First-principles data

SiH4 adsorbed on bare TiC(100), coverage 0.82 per nm², intact | rev-vdW-DF2 (remark: the same calculation in r2SCAN+rVV10 missed its lab check; at best metastable, as a reacted form is lower in r2SCAN+rVV10) | adsorption energy (negative if bound): -0.66 eV
polar Pca2₁ phase of Hf0.5Zr0.5O2 with 3.12 cat.% Ge, stress-free, single Zr16Hf15GeO64 special quasirandom structure, collective polarization reversal through the nonpolar tetragonal intermediate | DFT-LDA (remark: not checked against measurements) | switching barrier: 37.1 meV per formula unit | energy of the reversed state relative to the start, with the dopants left in place: -0.1 meV per formula unit | spontaneous polarization (half the charge switched along c): 53.1 μC/cm²
the gas-phase dissociation GeH2(GeH3) → GeH(GeH3) + H | ωB97M-V//ωB97X-D3(BJ) (remark: not checked against measurements) | bond dissociation energy at 0 K: 2.43 eV
β-silicon nitride, carbon substituting for silicon, charge 0, Cs symmetry, atom: the defect's C, with 4 N as neighbours | r2SCAN meta-GGA | single-atom (Einstein) wavenumber (stiffest axis, with all other atoms held): 782 cm-1 | single-atom (Einstein) wavenumber (middle axis, with all other atoms held): 766 cm-1 | single-atom (Einstein) wavenumber (softest axis, with all other atoms held): 734 cm-1
Cl atom elimination from GaCl2(AsH3) upon gas-phase electron capture to leave the GaCl(AsH3)⁻ anion | B2GP-PLYP-D3(BJ)//ωB97X-D3(BJ) (remark: not checked against measurements) | thermochemical threshold energy at 0 K: 2.03 eV
aluminum at the coincidence-lattice interface of rhodium (111) with the (0001) face of β-phase Si3N4, 1.56 nm² of interface per solute atom, surface cell ratio 25:3, relative rotation 30°, residual Si3N4 strain 2% / 2% | RPBE (remark: the same calculation in r2SCAN missed its lab check; an idealized interface, with no sites tried inside the Si3N4; includes a transfer of charge that parted faces wouldn't have) | Rice-Wang change in the work of separation per solute atom (negative if embrittling) (solute on the Si3N4 fracture surface): 2.38 eV
hafnium nitride (HfN) (space group Fm-3m, #225), vacancy-mediated manganese diffusion, N-site substitutional–vacancy pair, vacancy also on the N site | optB86b-vdW on r2SCAN geometries (remark: not checked against measurements) | solute-vacancy binding energy (positive if they attract): 0.09 eV
nickel disilicide (NiSi2), densely packed, square-faceted A step on the (111) facet, fluorite phase, 6-coordinate Si atom (bond cutoff 2.80 Å) on the unreconstructed (112) vicinal surface, stoichiometric steps one trilayer high, 8.8 Å wide terraces capped by a full Si–Ni–Si trilayer, edge termination favoured by PBEsol at midpoint chemical potentials, with minimum coordination 5 at Si | DFT (PBEsol) | outward displacement from the bulk site (normal to the vicinal surface): -0.10 Å | mean change in its bond lengths from the bulk: -1.6 %
amorphous In-Ga-Zn oxide (In:Ga:Zn = 5:1:3), Zn atom (bonded to 4 O at 1.91 to 2.31 Å), defect-free, quenched sample 4 | r2SCAN with semicore states (remark: such values missed their lab check; a learned potential made the glass) | quadrupole coupling C_Q of ⁶⁷Zn: 36.6 MHz
the aqueous equilibrium [Ga(C6H5O7)(H2O)3] ⇌ [Ga(C6H5O7)(OH)(H2O)2]⁻ + H⁺, ligand, in any protonation state: citrate | LC-ωPBE-D3(BJ)/SMD//B3LYP-D4 with no outer waters and a literature proton hydration energy (remark: the same calculation in ωB97M-V/SMD missed its lab check; the method's mean absolute error on like measurements is 4.1 log units) | pKa at 25 °C: 4.5
amorphous InGaO_x (In/Ga = 1/1), In atom (bonded to 6 O; 3.43 Å from the defect) at interstitial H (charge -1; as H on metal; nearest metals Ga at 1.7 Å, In at 2.0 Å, Ga at 3.3 Å, In at 3.3 Å and In at 3.4 Å) | LAK on r2SCAN geometries (remark: such values missed their lab check, which had only other elements; a learned potential made the glass; usually not the lowest form at this charge) | quadrupole coupling C_Q of ¹¹⁵In: -310 MHz
gas-phase abstraction Ni(tmeda)Cl2 + SiH3 → Ni(tmeda)Cl + SiH3Cl, tmeda: tetramethylethylenediamine | transition-state theory with Eckart tunneling on r2SCAN-D4//ωB97X-D3(BJ) (ωB97X-V for some structures) (remark: not checked against measurements; in ωB97M-V at 300 °C it's limited by collisions, so only an upper bound; overstated, as the saddle lies below the reactants) | log10 of the rate constant in cm³ molecule⁻¹ s⁻¹ (100 °C, high-pressure limit): -9.4 | log10 of the rate constant in cm³ molecule⁻¹ s⁻¹ (200 °C, high-pressure limit): -9.3 | log10 of the rate constant in cm³ molecule⁻¹ s⁻¹ (300 °C, high-pressure limit): -9.3 | log10 of the rate constant in cm³ molecule⁻¹ s⁻¹ (400 °C, high-pressure limit): -9.3
gallium phosphide (GaP), chlorine substituting for phosphorus, lowest formation energy configuration for each q | DD-r2SCAN (remark: not checked against measurements) | isotropic principal value of the elastic dipole (positive if it expands the crystal) (charge +2, Fermi level at the valence band top): 7.1 eV
interstitial N in a stack of amorphous HfO2 between Ru(0001) electrodes, 1.0 Å from the electrode's outer plane at interface 1, 10.5×10¹³ per cm² | DFT (PBEsol) (remark: one site in one model; not checked against measurements) | formation energy at the electrode's Fermi level (against N2 molecules): -1.57 eV
4H-SiC (space group P63mc), Pb on Si's site, 4H polytype, hexagonal (h) Si site, neutral, averaged over directions | r2SCAN + T-matrix and Boltzmann transport (remark: this method missed its lab check) | lattice thermal conductivity at 300 K (1e17 defects/cm³): 422 W/(m K) | lattice thermal conductivity at 300 K (1e18 defects/cm³): 388 W/(m K) | lattice thermal conductivity at 300 K (1e19 defects/cm³): 292 W/(m K) | lattice thermal conductivity at 300 K (1e20 defects/cm³): 137 W/(m K)
gas-phase reaction SnH3(NEt2) → SnH2 + HNEt2 | PBE0-D3(BJ) (remark: not checked against measurements) | reaction enthalpy at 298 K: 63.4 kJ/mol | reaction entropy at 298 K and 1 bar: 153 J/(mol K)